Simulation summary

| Crystal | Symmetry | Theory | Result |
|---|---|---|---|
| DyLiSe₂ | R3̄m | r2SCAN | elastic constant (C11) 102 GPa; elastic constant (C12) 27.5 GPa; elastic constant (C13) 20.4 GPa; elastic constant (C33) 69.7 GPa; elastic constant (C44) 19.1 GPa; elastic constant (C14) -3.3 GPa |
| AgO₄Te | P2₁/c | r2SCAN | elastic constant (C44) 135 GPa; elastic constant (C55) 60.4 GPa; elastic constant (C66) 56.1 GPa; elastic constant (C15) 35.6 GPa; elastic constant (C25) 4.6 GPa; elastic constant (C35) 40.1 GPa |